| Compound | Space group | Theory | Result |
|---|---|---|---|
| Cr₂MoCN₂ | P6₃/mmc | DFT (r2SCAN) | volume 9.5 Å³/atom |
| Ti4C3 | C2/m | DFT (r2SCAN) | density 4.65 g/cm³; energy above competing phases 11 meV/atom; cohesive energy 6.88 eV/atom; states at Fermi level 0.37 per eV per atom |